Computed values

Compound & Symmetry & Case & Functional & Remark & Result \\
\hline
Sn$_{3}$Ag$_{5}$Sr$_{2}$ & Ibam, orthorhombic & - & r2SCAN & - & net magnetization 0.00 Bohr magnetons per atom \\
Ta5W11 & Pm & - & r2SCAN+rVV10 & - & net magnetization 0.00 Bohr magnetons per atom \\
Mg2In2Te5 & C2 & (001) surface & r2SCAN+rVV10 & - & ionization potential (IP) 5.66 eV \\
15R-ZnS & R3m & Cu on Zn's site & r2SCAN, against HSE06's band edges & - & acceptor charge transition level referenced to the VBM 1.16 eV; energy separation between the deepest defect level and the nearest band edge 1.16 eV \\
CdPd$_{12}$Ti$_{3}$ & P4/mmm, tetragonal & - & r2SCAN & - & formation energy per atom -0.59 eV/atom \\
blossite (copper pyrovanadate) & - & (110) slab, slab: large & r2SCAN & - & ΔE_H* (r2SCAN) -1.10 eV \\
V$_{2}$SiO$_{5}$ & P$\bar{1}$, triclinic & - & HSE06 & - & calculated E$_{gap}$ 2.98 eV \\
cubic perovskite barium stannate & - & - & HSE06 & or more & smallest HSE06 direct gap between the first and second conduction bands near the band edge 3 eV \\
SnVO4 & P-1 & - & r2SCAN+U & - & formation energy per atom -2.17 eV/atom \\
Sc2GaP & Cmcm & (010) surface & r2SCAN & - & work function 3.94 eV \\
Ho2CuSi4O12 & P-1 & - & r2SCAN & - & cell volume per atom 12.1 Å³ per atom \\
ditellurium pentoxide & P2$_{1}$, monoclinic & - & QSGW & - & minimum direct band gap (QSGW) 4.92 eV \\
Ru$_{6}$Nb$_{7}$B$_{8}$ & P6/m, hexagonal & (10$\bar{1}$0) slab & r2SCAN & on (10−10), with the saddle 0.85 eV below the gas & H$_{2}$O dissociation barrier starting from the gas-phase molecule at the r2SCAN level 0.00 eV \\
BiAgK$_{2}$Cl$_{6}$ & Fm$\bar{3}$m, cubic & (221) slab & r2SCAN+rVV10 & perhaps lowered by a distortion & surface energy σ 0.26 J/m^2 \\
V$_{5}$SiC$_{2}$ & I4/mcm, tetragonal & neutral carbon monovacancy, C-rich conditions & r2SCAN & - & energy of formation 1.72 eV \\
TaZr$_{4}$N$_{4}$ & I4/m, tetragonal & (100) slab & r2SCAN+rVV10 & - & surface energy σ 2.66 J/m^2 \\
Ta$_{6}$Sr$_{3}$Si$_{4}$O$_{26}$ & P$\bar{6}$2m, hexagonal & - & r2SCAN & - & crystal density 5.91 g/cm3; energy relative to competing phases 5 meV/atom; E$_{coh}$ 6.94 eV/atom \\
BaMg2In2 & I4/mmm & - & r2SCAN & - & bulk modulus B$_{0}$ 37 GPa \\
CdLuCsTe$_{3}$ & Cmcm, orthorhombic & neutral cadmium monovacancy & r2SCAN+rVV10 & - & M$_{tot}$(with vacancy) − M$_{tot}$(pristine) 0.00 μ_B \\
AlNaTe$_{3}$ & P2$_{1}$/c, monoclinic & - & r2SCAN+rVV10 & - & crystal density 4.27 g/cm3; energy relative to competing phases 67 meV/atom; E$_{coh}$ 3.07 eV/atom \\
WYO$_{4}$ & Cmmm, orthorhombic & - & r2SCAN+U & - & calculated lowest direct bandgap 2.47 eV; calculated electronic band gap E$_{g}$ with SOC included 1.92 eV \\
PaMnSi2 & Pnma & (101) surface & r2SCAN+rVV10 & - & surface energy σ 2.06 J/m^2 \\
K$_{6}$Zn$_{4}$O$_{8}$ & P$\bar{1}$, triclinic & - & HSE06 & - & calculated lowest direct bandgap 3.19 eV \\
AlIn$_{7}$As$_{8}$S$_{32}$ & I$\bar{4}$, tetragonal & - & HSEsol & - & calculated E$_{gap}$ 2.91 eV \\